## Ti₂Cu₂C (R3̄m), in the Ti₂Au₂C lattice
PBEsol results
average DOS within approximately ±0.2 eV of the Fermi level: 0.560 states/eV per atom
Drude plasma energy ħω_p averaged over directions: 2.290 eV
intraband plasma frequency ωp (E ∥ ab): 2.118 eV
unscreened plasma frequency along c: 2.600 eV
bulk resistivity × MFP, directional mean: 23.70 10⁻¹⁶ Ω m²
ρλ perpendicular to the c-axis: 26.06 10⁻¹⁶ Ω m²

## Pd₄Ni (I4/mmm), ε_[110] = -2%, uniaxial
r²SCAN-L results
average DOS within approximately ±0.2 eV of the Fermi level: 1.273 states/eV per atom
spin polarization ratio near the Fermi energy: -46.55 %
maximum spin magnetic moment on a single atom: 0.946 μB

## CdZr₂N (R3̄m), in the MgZr₂N lattice
PBEsol results
average DOS within approximately ±0.2 eV of the Fermi level: 0.655 states/eV per atom
⟨vF⟩: 3.619 10⁵ m/s
Drude plasma energy ħω_p averaged over directions: 4.100 eV
intraband plasma frequency ωp (E ∥ ab): 4.313 eV
unscreened plasma frequency along c: 3.638 eV
bulk resistivity × MFP, directional mean: 12.80 10⁻¹⁶ Ω m²

## Zn₃Y (Pm3̄m)
TM results
average DOS within approximately ±0.2 eV of the Fermi level: 0.773 states/eV per atom
⟨vF⟩: 5.159 10⁵ m/s

## Zr3FeO (Pm-3m), on the lattice of Zr3TiO
AM05+SOC results
average DOS within approximately ±0.2 eV of the Fermi level: 1.010 states/eV per atom
maximum spin magnetic moment on a single atom: 2.728 μB
largest absolute orbital contribution to an atom's magnetic moment: 0.096 μB

## ordered W₀.₃₇₅Mo₀.₆₂₅ (P4mm)
PBEsol results
remark: doubtful
average DOS within approximately ±0.2 eV of the Fermi level: 0.511 states/eV per atom

## ordered Ta₀.₇₅Nb₀.₂₅W (Pmm2)
PBEsol results
average DOS within approximately ±0.2 eV of the Fermi level: 0.908 states/eV per atom
G_VRH: 75.04 GPa
Young's modulus (Voigt–Reuss–Hill average): 204.9 GPa
Hill-averaged Poisson ratio: 0.365
isotropic aggregate VP: 4.577 km/s
transverse elastic wave velocity in the polycrystal: 2.110 km/s

## TaWS₃Te (P3m1)
LDA results
average DOS within approximately ±0.2 eV of the Fermi level: 0.431 states/eV per atom